neutral F atom interacting with a neutral Hf atom in vacuum, lowest electronic state found, relative to the separate atoms
functional: scalar-relativistic MP2
remark: not checked against measurements; lacks spin-orbit coupling, which matters here
interaction energy at a separation of 0.8 Å: 157.4 eV
interaction energy at a separation of 0.9 Å: 91.06 eV
interaction energy at a separation of 1 Å: 52.99 eV
interaction energy at a separation of 1.1 Å: 29.66 eV
interaction energy at a separation of 1.2 Å: 14.95 eV
interaction energy at a separation of 1.3 Å: 5.595 eV

neutral Be atom interacting with a neutral Pt atom in vacuum, lowest electronic state found, relative to the separate atoms
functional: scalar-relativistic PBE0
remark: not checked against measurements; lacks spin-orbit coupling, which matters here
interaction energy at a separation of 0.7 Å: 165.3 eV
interaction energy at a separation of 0.8 Å: 99.26 eV
interaction energy at a separation of 0.9 Å: 60.11 eV
interaction energy at a separation of 1 Å: 35.61 eV
interaction energy at a separation of 1.1 Å: 20.44 eV
interaction energy at a separation of 1.2 Å: 11.02 eV

neutral Ge atom interacting with a neutral Mo atom in vacuum, lowest electronic state found, relative to the separate atoms
functional: scalar-relativistic ωB97M-V
remark: not checked against measurements
interaction energy at a separation of 1.3 Å: 40.91 eV
interaction energy at a separation of 1.4 Å: 25.82 eV
interaction energy at a separation of 1.5 Å: 15.83 eV
interaction energy at a separation of 1.6 Å: 9.303 eV
interaction energy at a separation of 1.8 Å: 2.229 eV
interaction energy at a separation of 2 Å: -0.430 eV

neutral Ca atom interacting with a neutral Fe atom in vacuum, lowest electronic state found, relative to the separate atoms
functional: scalar-relativistic LDA
remark: not checked against measurements
interaction energy at a separation of 0.2 Å: 9783.8 eV
interaction energy at a separation of 0.25 Å: 6078.7 eV
interaction energy at a separation of 0.3 Å: 3914.7 eV
interaction energy at a separation of 0.35 Å: 2616.2 eV
interaction energy at a separation of 0.4 Å: 1821.5 eV
interaction energy at a separation of 0.45 Å: 1319.2 eV

an isolated pair of neutral Si and Co atoms, lowest electronic state found, relative to the separate atoms
functional: scalar-relativistic LDA
remark: not checked against measurements
interaction energy at a separation of 1.1 Å: 28.30 eV
interaction energy at a separation of 1.2 Å: 15.98 eV
interaction energy at a separation of 1.3 Å: 8.338 eV
interaction energy at a separation of 1.4 Å: 3.427 eV
interaction energy at a separation of 1.5 Å: 0.252 eV
interaction energy at a separation of 1.6 Å: -1.781 eV

neutral Ge atom interacting with a neutral Rb atom in vacuum, lowest electronic state found, relative to the separate atoms
functional: scalar-relativistic Hartree-Fock
remark: not checked against measurements
interaction energy at a separation of 0.3 Å: 7685.8 eV
interaction energy at a separation of 0.35 Å: 5158.3 eV
interaction energy at a separation of 0.4 Å: 3614.9 eV
interaction energy at a separation of 0.45 Å: 2575.5 eV
interaction energy at a separation of 0.5 Å: 1888.4 eV
interaction energy at a separation of 0.6 Å: 1077.2 eV

an isolated pair of neutral Li and Te atoms, lowest electronic state found, relative to the separate atoms
functional: scalar-relativistic ωB97M-V
remark: not checked against measurements
interaction energy at a separation of 1.4 Å: 7.389 eV
interaction energy at a separation of 1.5 Å: 4.563 eV
interaction energy at a separation of 1.6 Å: 2.499 eV
interaction energy at a separation of 1.8 Å: -0.054 eV
interaction energy at a separation of 2 Å: -1.635 eV

neutral Mg atom interacting with a neutral Al atom in vacuum, lowest electronic state found, relative to the separate atoms
functional: scalar-relativistic r2SCAN
remark: not checked against measurements
interaction energy at a separation of 0.1 Å: 11597.5 eV
interaction energy at a separation of 0.125 Å: 8145.6 eV
interaction energy at a separation of 0.15 Å: 6019.2 eV
interaction energy at a separation of 0.2 Å: 3579.1 eV
interaction energy at a separation of 0.25 Å: 2263.0 eV
interaction energy at a separation of 0.3 Å: 1499.8 eV

neutral P atom interacting with a neutral Xe atom in vacuum, lowest electronic state found, relative to the separate atoms
functional: scalar-relativistic MP2
remark: not checked against measurements
interaction energy at a separation of 1 Å: 157.9 eV
interaction energy at a separation of 1.1 Å: 110.6 eV
interaction energy at a separation of 1.2 Å: 77.67 eV
interaction energy at a separation of 1.3 Å: 54.08 eV
interaction energy at a separation of 1.4 Å: 37.31 eV
interaction energy at a separation of 1.5 Å: 25.60 eV

neutral Ne atom interacting with a neutral Ti atom in vacuum, lowest electronic state found, relative to the separate atoms
functional: scalar-relativistic PBE0
remark: not checked against measurements
interaction energy at a separation of 0.125 Å: 10900.7 eV
interaction energy at a separation of 0.15 Å: 7945.4 eV
interaction energy at a separation of 0.2 Å: 4569.8 eV
interaction energy at a separation of 0.25 Å: 2848.2 eV
interaction energy at a separation of 0.3 Å: 1904.3 eV
interaction energy at a separation of 0.35 Å: 1348.5 eV

neutral Tc atom interacting with a neutral Te atom in vacuum, lowest electronic state found, relative to the separate atoms
functional: scalar-relativistic LDA
remark: not checked against measurements
interaction energy at a separation of 0.35 Å: 8595.8 eV
interaction energy at a separation of 0.4 Å: 5910.5 eV
interaction energy at a separation of 0.45 Å: 4253.7 eV
interaction energy at a separation of 0.5 Å: 3163.4 eV
interaction energy at a separation of 0.6 Å: 1810.1 eV
interaction energy at a separation of 0.7 Å: 1040.4 eV

an isolated pair of neutral Na and Tl atoms, lowest electronic state found, relative to the separate atoms
functional: scalar-relativistic MP2
remark: not checked against measurements; lacks spin-orbit coupling, which matters here
interaction energy at a separation of 1.5 Å: 15.34 eV
interaction energy at a separation of 1.6 Å: 10.63 eV
interaction energy at a separation of 1.8 Å: 5.257 eV
interaction energy at a separation of 2 Å: 2.483 eV
interaction energy at a separation of 2.2 Å: 1.030 eV
interaction energy at a separation of 2.4 Å: 0.262 eV

neutral Al atom interacting with a neutral Y atom in vacuum, lowest electronic state found, relative to the separate atoms
functional: scalar-relativistic CCSD(T)
remark: not checked against measurements
interaction energy at a separation of 2 Å: 2.258 eV
interaction energy at a separation of 2.2 Å: 0.613 eV

neutral P atom interacting with a neutral Hg atom in vacuum, lowest electronic state found, relative to the separate atoms
functional: scalar-relativistic LDA
remark: not checked against measurements
interaction energy at a separation of 1.2 Å: 54.31 eV
interaction energy at a separation of 1.3 Å: 34.88 eV
interaction energy at a separation of 1.4 Å: 22.28 eV
interaction energy at a separation of 1.5 Å: 14.00 eV
interaction energy at a separation of 1.6 Å: 8.556 eV
interaction energy at a separation of 1.8 Å: 2.720 eV

neutral He atom interacting with a neutral Hg atom in vacuum, lowest electronic state found, relative to the separate atoms
functional: scalar-relativistic MP2
remark: not checked against measurements
interaction energy at a separation of 1.4 Å: 5.943 eV
interaction energy at a separation of 1.5 Å: 4.309 eV
interaction energy at a separation of 1.6 Å: 3.157 eV
interaction energy at a separation of 1.8 Å: 1.722 eV
interaction energy at a separation of 2 Å: 0.942 eV
interaction energy at a separation of 2.2 Å: 0.508 eV

an isolated pair of neutral Cs and Os atoms, lowest electronic state found, relative to the separate atoms
functional: scalar-relativistic PBE0
remark: not checked against measurements
interaction energy at a separation of 0.4 Å: 8788.8 eV
interaction energy at a separation of 0.45 Å: 6105.6 eV
interaction energy at a separation of 0.5 Å: 4395.8 eV
interaction energy at a separation of 0.6 Å: 2440.8 eV
interaction energy at a separation of 0.7 Å: 1408.7 eV
interaction energy at a separation of 0.8 Å: 839.4 eV

neutral Ag atom interacting with a neutral Hf atom in vacuum, lowest electronic state found, relative to the separate atoms
functional: scalar-relativistic CCSD(T)
remark: not checked against measurements; lacks spin-orbit coupling, which matters here
interaction energy at a separation of 1.8 Å: 6.122 eV
interaction energy at a separation of 2 Å: 1.838 eV
interaction energy at a separation of 2.2 Å: -0.135 eV
interaction energy at a separation of 2.4 Å: -1.017 eV

neutral Te atom interacting with a neutral Os atom in vacuum, lowest electronic state found, relative to the separate atoms
functional: scalar-relativistic Hartree-Fock
remark: not checked against measurements
interaction energy at a separation of 0.9 Å: 500.5 eV
interaction energy at a separation of 1 Å: 320.1 eV
interaction energy at a separation of 1.1 Å: 208.2 eV

neutral F atom interacting with a neutral Cu atom in vacuum, lowest electronic state found, relative to the separate atoms
functional: scalar-relativistic r2SCAN
remark: not checked against measurements
interaction energy at a separation of 0.15 Å: 8901.5 eV
interaction energy at a separation of 0.2 Å: 5045.3 eV
interaction energy at a separation of 0.25 Å: 3158.5 eV
interaction energy at a separation of 0.3 Å: 2129.8 eV
interaction energy at a separation of 0.35 Å: 1449.8 eV
interaction energy at a separation of 0.4 Å: 989.0 eV

neutral Ca atom interacting with a neutral Cr atom in vacuum, lowest electronic state found, relative to the separate atoms
functional: scalar-relativistic r2SCAN
remark: not checked against measurements
interaction energy at a separation of 1.1 Å: 45.15 eV
interaction energy at a separation of 1.2 Å: 29.15 eV
interaction energy at a separation of 1.3 Å: 18.78 eV
interaction energy at a separation of 1.4 Å: 12.15 eV
interaction energy at a separation of 1.5 Å: 8.037 eV
interaction energy at a separation of 1.6 Å: 5.530 eV

neutral V atom interacting with a neutral Ge atom in vacuum, lowest electronic state found, relative to the separate atoms
functional: scalar-relativistic ωB97M-V
remark: not checked against measurements
interaction energy at a separation of 0.25 Å: 7938.5 eV
interaction energy at a separation of 0.3 Å: 5152.3 eV
interaction energy at a separation of 0.35 Å: 3539.1 eV
interaction energy at a separation of 0.4 Å: 2508.6 eV
interaction energy at a separation of 0.45 Å: 1739.9 eV
interaction energy at a separation of 0.5 Å: 1232.8 eV

an isolated pair of neutral Be and Mg atoms, lowest electronic state found, relative to the separate atoms
functional: scalar-relativistic MP2
remark: not checked against measurements; less sure, as one determinant describes the pair poorly
interaction energy at a separation of 0.8 Å: 41.28 eV
interaction energy at a separation of 0.9 Å: 28.69 eV
interaction energy at a separation of 1 Å: 21.03 eV
interaction energy at a separation of 1.1 Å: 16.05 eV
interaction energy at a separation of 1.2 Å: 12.57 eV
interaction energy at a separation of 1.3 Å: 9.983 eV

neutral Si atom interacting with a neutral Cs atom in vacuum, lowest electronic state found, relative to the separate atoms
functional: scalar-relativistic r2SCAN
remark: not checked against measurements
interaction energy at a separation of 1.2 Å: 75.23 eV
interaction energy at a separation of 1.3 Å: 52.72 eV
interaction energy at a separation of 1.4 Å: 36.56 eV
interaction energy at a separation of 1.5 Å: 25.11 eV
interaction energy at a separation of 1.6 Å: 17.10 eV
interaction energy at a separation of 1.8 Å: 7.730 eV

neutral Fe atom interacting with a neutral Rb atom in vacuum, lowest electronic state found, relative to the separate atoms
functional: scalar-relativistic PBE0
remark: not checked against measurements
interaction energy at a separation of 0.25 Å: 9889.8 eV
interaction energy at a separation of 0.3 Å: 6551.2 eV
interaction energy at a separation of 0.35 Å: 4364.5 eV
interaction energy at a separation of 0.4 Å: 2994.2 eV
interaction energy at a separation of 0.45 Å: 2138.6 eV
interaction energy at a separation of 0.5 Å: 1571.8 eV

neutral Zr atom interacting with a neutral Cs atom in vacuum, lowest electronic state found, relative to the separate atoms
functional: scalar-relativistic CCSD(T)
remark: not checked against measurements
interaction energy at a separation of 0.35 Å: 8461.9 eV
interaction energy at a separation of 0.4 Å: 5813.2 eV
interaction energy at a separation of 0.45 Å: 4181.0 eV
interaction energy at a separation of 0.5 Å: 3113.5 eV
interaction energy at a separation of 0.6 Å: 1800.2 eV
interaction energy at a separation of 0.7 Å: 1054.6 eV

neutral F atom interacting with a neutral Te atom in vacuum, lowest electronic state found, relative to the separate atoms
functional: scalar-relativistic PBE0
remark: not checked against measurements
interaction energy at a separation of 1.8 Å: -3.394 eV

neutral Cs atom interacting with a neutral W atom in vacuum, lowest electronic state found, relative to the separate atoms
functional: scalar-relativistic Hartree-Fock
remark: not checked against measurements
interaction energy at a separation of 0.9 Å: 515.6 eV
interaction energy at a separation of 1 Å: 334.1 eV
interaction energy at a separation of 1.1 Å: 220.6 eV

neutral S atom interacting with a neutral Ca atom in vacuum, lowest electronic state found, relative to the separate atoms
functional: scalar-relativistic Hartree-Fock
remark: not checked against measurements
interaction energy at a separation of 1 Å: 86.22 eV
interaction energy at a separation of 1.1 Å: 56.65 eV
interaction energy at a separation of 1.2 Å: 38.53 eV
interaction energy at a separation of 1.3 Å: 26.59 eV
interaction energy at a separation of 1.4 Å: 18.65 eV
interaction energy at a separation of 1.5 Å: 13.09 eV

neutral Mo atom interacting with a neutral W atom in vacuum, lowest electronic state found, relative to the separate atoms
functional: scalar-relativistic PBE0
remark: not checked against measurements; lacks spin-orbit coupling, which matters here
interaction energy at a separation of 1.8 Å: -1.735 eV
interaction energy at a separation of 2 Å: -2.963 eV

neutral C atom interacting with a neutral Sb atom in vacuum, lowest electronic state found, relative to the separate atoms
functional: scalar-relativistic r2SCAN
remark: not checked against measurements; the basis may hold a barely bound electron too tightly
interaction energy at a separation of 0.15 Å: 10050.2 eV

neutral Cl atom interacting with a neutral Ga atom in vacuum, lowest electronic state found, relative to the separate atoms
functional: scalar-relativistic PBE0
remark: not checked against measurements
interaction energy at a separation of 1.1 Å: 50.43 eV
interaction energy at a separation of 1.2 Å: 31.81 eV
interaction energy at a separation of 1.3 Å: 19.09 eV
interaction energy at a separation of 1.4 Å: 10.49 eV
interaction energy at a separation of 1.5 Å: 4.751 eV
interaction energy at a separation of 1.6 Å: 0.981 eV

neutral I atom interacting with a neutral Xe atom in vacuum, lowest electronic state found, relative to the separate atoms
functional: scalar-relativistic ωB97M-V
remark: not checked against measurements
interaction energy at a separation of 2.4 Å: 3.119 eV
interaction energy at a separation of 2.6 Å: 1.492 eV
interaction energy at a separation of 2.8 Å: 0.664 eV
interaction energy at a separation of 3 Å: 0.256 eV
interaction energy at a separation of 3.25 Å: 0.035 eV
interaction energy at a separation of 3.5 Å: -0.040 eV